Calculated properties

| Compound | Symmetry | Case | Theory | Remark | Result |
|---|---|---|---|---|---|
| Nb2AsP | Imm2 | (010) surface, 5.2 Å film | DFT (PBEsol) | - | E<sub>vac</sub> − E<sub>F</sub> 4.56 eV |
| W2Mo2Se3Te5 | P3m1 | As substituting for Te (site 4 of 5), 6.67% As | rev-vdW-DF2 | doubtful | total spin magnetic moment of the cell 0.100 Bohr magnetons; maximum site-projected spin moment 0.017 Bohr magnetons |
| In2Ga3AlAs6 | Cm | - | DFT (PBE) | doubtful: it includes the strain energy of another functional's geometry | formation energy -0.29 eV atom⁻¹ |
| Ge<sub>3</sub>Pt<sub>8</sub>Si | I4/mmm | - | DFT (PBE) | doubtful: it includes the strain energy of another functional's geometry | formation energy referenced to the I4/mmm phases of Pt<sub>2</sub>Si and Pt<sub>2</sub>Ge 6.032 meV per atom |
| NiSi | - | (001) film, about 8 Å thick | DFT-LDA | - | E<sub>vac</sub> − E<sub>F</sub> 4.75 eV |
| RuB2 | Pmmn | - | DFT (PBEsol) | - | formation energy -0.32 eV atom⁻¹ |
| Sr2ZrTiO6 | Fm-3m | - | rigid-ion Morse (force field) | - | volume per atom 13.1 Å³/atom |
| C14 CaMg<sub>2</sub> | - | neutral point defect V<sub>Mg</sub> (6-fold site), calculated in a cell of 36 atoms | r2SCAN meta-GGA | - | maximum atomic displacement in the host lattice 0.043 Å |
| scandium tantalate | I-4m2 | point defect F<sub>O</sub> (next to 1 Sc and 2 Ta), doped with 12.5% fluorine | DFT (PBEsol) | doubtful | total spin magnetic moment of the cell 0.280 Bohr magnetons; maximum site-projected spin moment 0.098 Bohr magnetons |
| HfTiN<sub>2</sub> (hafnium titanium nitride) | P4/mmm | - | DFT (PBE) | - | cell parameter a 3.127 Å; cell length c 4.404 Å; mass density 9.809 g/cm³; nearest-neighbor distance averaged over all atoms 2.202 Å; minimum distance between any two atoms 2.202 Å |
| TaWMoP3 | P3m1 | (11-20) surface, 9.7 Å film | DFT (PBEsol) | - | nearest-neighbor distance averaged over all atoms 2.419 Å; film thickness measured between the outermost atomic centers 8.351 Å; minimum distance between any two atoms 2.351 Å |
| Cd<sub>3</sub>Hg<sub>5</sub>Zn<sub>2</sub>Te<sub>10</sub> (cadmium mercury zinc telluride) | P1 | - | optB88-vdW | doubtful: it includes the strain energy of another functional's geometry | formation energy -0.21 eV atom⁻¹ |